Simulation summary

## Ag2HfCl6 (R-3)
DFT (LDA) results
remark: doubtful
direction-averaged hole mass mh (harmonic mean): 1.829 m0

## HfTiAu8Zn6 (Cmmm)
DFT (r2SCAN) results
a-axis length: 6.786 angstrom
lattice parameter b: 13.24 angstrom
c: 5.801 angstrom
ρ_calc: 13.99 g/cc
average distance from each atom to its closest neighbor: 2.743 angstrom
minimum first-shell distance around Au: 2.717 angstrom

## FeSbSe (P2₁/c), biaxially strained by -2.4% in the (001) plane
DFT (PBEsol) results
remark: doubtful
direction-averaged hole mass mh (harmonic mean): 0.706 m0

## C2N2Te2 (P212121), at 1 GPa
r2SCAN+D3(BJ) results
electron effective mass m*: 1.57 m0

## NaSrLaBr₆ (P3)
PET-MAD-S 1.6 (machine-learned potential) results
shear modulus (VRH average): 16.17 GPa
Hill-averaged Young's modulus: 41.93 GPa
elastic constant C11: 51.18 GPa
elastic constant C12: 22.80 GPa
elastic constant C13: 27.24 GPa
elastic constant C33: 52.74 GPa

## AcAgSeO₆ (P312)
DFT (PBEsol) results
heat of formation: -1.31 eV/atom

## VRu₂TiN₄ (P3m1)
WC results
remark: doubtful: the average over energy may be far from the value at the Fermi level itself, and can even change the other way
D(E) averaged from about 0.2 eV below to about 0.2 eV above EF: 0.406 states/eV per atom

## ScTeCl (Pmmn)
DFT (LDA) results
remark: doubtful
direction-averaged hole mass mh (harmonic mean): 0.301 m0